r2SCAN+rVV10 run on C4H16Br3CeO4 [P-1, no. 2] finished: electrons per atom (filled shells, Ce 5d) = 1.2, band centre from the valence band top (filled shells, Ce 5d) = -4.35 eV, electrons per atom (filled shells, Ce 4f) = 1.2, band centre from the valence band top (filled shells, Ce 4f) = -0.23 eV, electrons per atom (filled shells, H 1s) = 0.5, band centre from the valence band top (filled shells, H 1s) = -6.37 eV
r2SCAN meta-GGA run on ScVO4 [Cmcm, no. 63] finished: elastic constant (C11) = 228 GPa, elastic constant (C12) = 72.1 GPa, elastic constant (C13) = 74.3 GPa, elastic constant (C22) = 114 GPa, elastic constant (C23) = 42.2 GPa, elastic constant (C33) = 157 GPa
r2SCAN meta-GGA run on ScMgPd2 [Fm-3m, no. 225] finished: unscreened plasma energy of free electrons = 6.70 eV, lowest plasmon = 11.03 eV, plasmonic quality −ε1/ε2 at 633 nm = 0.29, sunlight absorbed by an opaque piece = 32 %, daylight through a 10 nm film = 46 %, mean interband ε2 from 800 to 2500 nm = 9.5
r2SCAN+rVV10 run on Sr8InBi5 [I-4, no. 82] finished: resistivity times mean free path along worst axis = 118 ×10⁻¹⁶ Ω m², spin polarisation of current = 100 %